{"compound": "La6PtSe3S2", "space_group": "C2/m", "method": "r2SCAN+rVV10", "average QTAIM atomic volume of La [Å³]": 22.8, "average QTAIM atomic volume of Pt [Å³]": 34.6, "average QTAIM atomic volume of Se [Å³]": 32.6, "average QTAIM atomic volume of S [Å³]": 28.5}
{"compound": "Mg2Si5N8", "space_group": "Cc", "method": "r²SCAN", "average QTAIM atomic volume of Mg [Å³]": 5.8, "average QTAIM atomic volume of Si [Å³]": 3.2, "average QTAIM atomic volume of N [Å³]": 17.6}
{"compound": "La3BeSbS7", "space_group": "P63", "method": "r²SCAN", "average QTAIM atomic volume of La [Å³]": 21.6, "average QTAIM atomic volume of Be [Å³]": 2.1, "average QTAIM atomic volume of Sb [Å³]": 18.7, "average QTAIM atomic volume of S [Å³]": 29.0}
{"compound": "Y4Au3Ga", "space_group": "Pmm2", "method": "r²SCAN", "average QTAIM atomic volume of Y [Å³]": 16.5, "average QTAIM atomic volume of Au [Å³]": 32.0, "average QTAIM atomic volume of Ga [Å³]": 28.7}
{"compound": "In3Ga8Sn3", "space_group": "Immm", "method": "r²SCAN", "average QTAIM atomic volume of In [Å³]": 25.2, "average QTAIM atomic volume of Ga [Å³]": 19.9, "average QTAIM atomic volume of Sn [Å³]": 26.7}
{"compound": "ZrSb", "space_group": "P63/mmc", "method": "r2SCAN+rVV10", "average QTAIM atomic volume of Zr [Å³]": 16.2, "average QTAIM atomic volume of Sb [Å³]": 33.3}
{"compound": "Ti4NbRu3", "space_group": "Pmmm", "method": "r²SCAN", "average QTAIM atomic volume of Ti [Å³]": 9.8, "average QTAIM atomic volume of Nb [Å³]": 18.9, "average QTAIM atomic volume of Ru [Å³]": 20.7}
{"compound": "Zr3IrGa5", "space_group": "P-62m", "method": "r²SCAN", "average QTAIM atomic volume of Zr [Å³]": 15.2, "average QTAIM atomic volume of Ir [Å³]": 22.6, "average QTAIM atomic volume of Ga [Å³]": 17.6}
{"compound": "SrMg14NiO16", "space_group": "Pmmm", "method": "r2SCAN+U", "average QTAIM atomic volume of Sr [Å³]": 12.9, "average QTAIM atomic volume of Mg [Å³]": 4.6, "average QTAIM atomic volume of Ni [Å³]": 8.7, "average QTAIM atomic volume of O [Å³]": 14.4}
{"compound": "Ni9ZnAs2", "space_group": "I4/mmm", "method": "r²SCAN", "average QTAIM atomic volume of Ni [Å³]": 10.6, "average QTAIM atomic volume of Zn [Å³]": 10.4, "average QTAIM atomic volume of As [Å³]": 14.1}
{"compound": "YFe5Al", "space_group": "Pnma", "method": "r²SCAN", "average QTAIM atomic volume of Y [Å³]": 14.5, "average QTAIM atomic volume of Fe [Å³]": 15.0, "average QTAIM atomic volume of Al [Å³]": 13.1}
{"compound": "LaRh3", "space_group": "R-3m", "method": "r²SCAN", "average QTAIM atomic volume of La [Å³]": 19.7, "average QTAIM atomic volume of Rh [Å³]": 17.5}
{"compound": "Nb5Ru6Cu", "space_group": "Immm", "method": "r²SCAN", "average QTAIM atomic volume of Nb [Å³]": 12.8, "average QTAIM atomic volume of Ru [Å³]": 17.8, "average QTAIM atomic volume of Cu [Å³]": 12.0}
{"compound": "CuGa5", "space_group": "Cmmm", "method": "r²SCAN", "average QTAIM atomic volume of Cu [Å³]": 13.3, "average QTAIM atomic volume of Ga [Å³]": 18.3}
{"compound": "La7In3N2", "space_group": "Cmmm", "method": "r²SCAN", "average QTAIM atomic volume of La [Å³]": 25.5, "average QTAIM atomic volume of In [Å³]": 41.1, "average QTAIM atomic volume of N [Å³]": 14.8}
{"compound": "Sc4Ni2PdZn", "space_group": "R-3m", "method": "r²SCAN", "average QTAIM atomic volume of Sc [Å³]": 11.2, "average QTAIM atomic volume of Ni [Å³]": 21.8, "average QTAIM atomic volume of Pd [Å³]": 25.3, "average QTAIM atomic volume of Zn [Å³]": 21.5}
{"compound": "Cu4TeSe2S", "space_group": "I-4", "method": "r²SCAN", "average QTAIM atomic volume of Cu [Å³]": 14.2, "average QTAIM atomic volume of Te [Å³]": 31.5, "average QTAIM atomic volume of Se [Å³]": 26.1, "average QTAIM atomic volume of S [Å³]": 22.8}
{"compound": "FrRbO2", "space_group": "C2/c", "method": "r2SCAN+rVV10", "average QTAIM atomic volume of Fr [Å³]": 39.3, "average QTAIM atomic volume of Rb [Å³]": 26.7, "average QTAIM atomic volume of O [Å³]": 16.1}
{"compound": "Cs2SrMgSb2", "space_group": "Ibam", "method": "r2SCAN+rVV10", "average QTAIM atomic volume of Cs [Å³]": 43.8, "average QTAIM atomic volume of Sr [Å³]": 22.4, "average QTAIM atomic volume of Mg [Å³]": 8.9, "average QTAIM atomic volume of Sb [Å³]": 63.5}
{"compound": "SrPt3Bi3", "space_group": "P63/m", "method": "r2SCAN+rVV10", "average QTAIM atomic volume of Sr [Å³]": 18.0, "average QTAIM atomic volume of Pt [Å³]": 24.8, "average QTAIM atomic volume of Bi [Å³]": 28.2}
{"compound": "V6CrPt", "space_group": "Amm2", "method": "r²SCAN", "average QTAIM atomic volume of V [Å³]": 12.0, "average QTAIM atomic volume of Cr [Å³]": 13.1, "average QTAIM atomic volume of Pt [Å³]": 20.7}
{"compound": "YSc2In3Se6", "space_group": "C2/m", "method": "r2SCAN+rVV10", "average QTAIM atomic volume of Y [Å³]": 15.0, "average QTAIM atomic volume of Sc [Å³]": 11.0, "average QTAIM atomic volume of In [Å³]": 27.3, "average QTAIM atomic volume of Se [Å³]": 32.2}
{"compound": "MnFe2", "space_group": "C2/m", "method": "r²SCAN", "average QTAIM atomic volume of Mn [Å³]": 12.3, "average QTAIM atomic volume of Fe [Å³]": 12.3}
{"compound": "ScCoGe", "space_group": "P-62m", "method": "r²SCAN", "average QTAIM atomic volume of Sc [Å³]": 10.7, "average QTAIM atomic volume of Co [Å³]": 15.2, "average QTAIM atomic volume of Ge [Å³]": 20.9}